Calculated properties

Ca3RhGa3 (C2/m) / r2SCAN / K_0: 51 GPa
hexagonal Al3CTi5 (P63/mcm, #193) / r2SCAN / mean imaginary relative permittivity ε″ due to interband transitions in the 800–2500 nm range: 37.1 / volume-normalized absorption cross-section of a small spherical particle in water, averaged over λ = 700–1350 nm: 4.6 μm² per μm³ / volume-normalized absorption cross-section of a small spherical particle in water, averaged over λ = 400–700 nm: 18.3 μm² per μm³
rhombohedral Pd2Te3 (R-3m, #166) / G₀W₀@r²SCAN / inelastic lifetime τ of 2 eV electrons in the G0W0 approximation: 4.7 fs / G0W0 electron inelastic mean free path at 2 eV: 1.7 nm / G0W0 electron inelastic mean free path at 5 eV: 1.7 nm / G0W0 quasiparticle lifetime of holes 2 eV below the Fermi level: 9.5 fs / G0W0 hole inelastic mean free path at 2 eV: 3.3 nm
Ag2GaBSe4 (I-4), (121) surface / r2SCAN / surface formation energy: 0.41 J m⁻²